{"compound": "WTi2SnS8", "space_group": "C2/m", "system": "neutral Sn-on-Ti antisite, 36-atom cell", "method": "PBEsol", "density of electronic states g(E) within roughly 0.4 eV on either side of the Fermi level [states/eV per atom]": 0.353}
{"compound": "Mg5Au6Ga", "space_group": "C2/m, monoclinic", "system": "neutral Ga-on-Mg antisite defect (next to 8 Au), supercell of 24 atoms", "method": "r2SCAN", "remark": "doubtful", "density of electronic states g(E) within roughly 0.4 eV on either side of the Fermi level [states/eV per atom]": 0.313}
{"compound": "MnFeSi4", "space_group": "P4/mmm, tetragonal", "system": "Ge substitutional on Si (next to 4 Mn and 1 Si), on 1 of 36 sublattice sites", "method": "r2SCAN", "density of electronic states g(E) within roughly 0.4 eV on either side of the Fermi level [states/eV per atom]": 0.335, "spin polarization P close to the Fermi level [%]": -6.89, "total spin moment m_s of the cell [Bohr magnetons]": 8.5, "max. atomic spin moment m_s [Bohr magnetons]": 1.156}
{"compound": "Mn2Ge", "space_group": "P6_3/mmc, hexagonal", "method": "BEEF-vdW", "density of electronic states g(E) within roughly 0.4 eV on either side of the Fermi level [states/eV per atom]": 0.920, "spin polarization P close to the Fermi level [%]": -12.64, "max. atomic spin moment m_s [Bohr magnetons]": 2.334}
{"compound": "Pd3PtCd2", "space_group": "P4/mmm, tetragonal", "method": "HSEsol", "density of electronic states g(E) within roughly 0.4 eV on either side of the Fermi level [states/eV per atom]": 0.452}
{"compound": "Ti5C3Si2", "space_group": "R-3m", "system": "Ta substituting for Ti (site 1 of 3), 1 in 20", "method": "LDA", "density of electronic states g(E) within roughly 0.4 eV on either side of the Fermi level [states/eV per atom]": 0.348}
{"compound": "ScTiRh", "space_group": "P4/nmm, tetragonal", "method": "r2SCAN+rVV10", "density of electronic states g(E) within roughly 0.4 eV on either side of the Fermi level [states/eV per atom]": 0.851}
{"compound": "Hf4Zr3C3N4", "space_group": "Cm, monoclinic", "system": "P substitutional on C (site 2 of 3), on 1 of 9 sublattice sites", "method": "PBEsol", "density of electronic states g(E) within roughly 0.4 eV on either side of the Fermi level [states/eV per atom]": 0.255}
{"compound": "Ti2Ag", "space_group": "I4/mmm", "system": "Pb substituting for Ag, 1 in 9", "method": "PBEsol", "density of electronic states g(E) within roughly 0.4 eV on either side of the Fermi level [states/eV per atom]": 0.854}
{"compound": "Ca2IrPd3Sn4", "space_group": "P-4m2, tetragonal", "system": "In substitutional on Sn (site 1 of 3), on 1 of 16 sublattice sites", "method": "HSE06", "density of electronic states g(E) within roughly 0.4 eV on either side of the Fermi level [states/eV per atom]": 0.361}
{"compound": "MnCo2Pb", "space_group": "Fm-3m", "method": "r2SCAN", "density of electronic states g(E) within roughly 0.4 eV on either side of the Fermi level [states/eV per atom]": 0.700, "spin polarization P close to the Fermi level [%]": -27.14, "max. atomic spin moment m_s [Bohr magnetons]": 3.590}
{"compound": "FePd3", "space_group": "P6_3/mmc, hexagonal", "system": "Cu substitutional on Fe, on 1 of 6 sublattice sites", "method": "r2SCAN", "density of electronic states g(E) within roughly 0.4 eV on either side of the Fermi level [states/eV per atom]": 0.744, "spin polarization P close to the Fermi level [%]": -41.16, "total spin moment m_s of the cell [Bohr magnetons]": 21.92, "max. atomic spin moment m_s [Bohr magnetons]": 3.574}
{"compound": "La2Ni3MnSi4", "space_group": "P-4m2, tetragonal", "method": "N12", "density of electronic states g(E) within roughly 0.4 eV on either side of the Fermi level [states/eV per atom]": 0.651, "spin polarization P close to the Fermi level [%]": -0.23, "max. atomic spin moment m_s [Bohr magnetons]": 2.500}
{"compound": "Ti5MoC4Si2", "space_group": "P3m1, trigonal", "system": "neutral missing Si atom (next to 6 Ti), supercell of 48 atoms", "method": "HSE06", "density of electronic states g(E) within roughly 0.4 eV on either side of the Fermi level [states/eV per atom]": 0.287}
{"compound": "Nb2Pt9Au", "space_group": "P4/mmm, tetragonal", "system": "neutral H interstitial, supercell of 24 atoms", "method": "r2SCAN", "density of electronic states g(E) within roughly 0.4 eV on either side of the Fermi level [states/eV per atom]": 0.396}
{"compound": "Fe", "space_group": "Fm-3m", "system": "Ir substituting for Fe, 1 in 27", "method": "r2SCAN", "density of electronic states g(E) within roughly 0.4 eV on either side of the Fermi level [states/eV per atom]": 0.718, "spin polarization P close to the Fermi level [%]": -67.02, "max. atomic spin moment m_s [Bohr magnetons]": 2.829}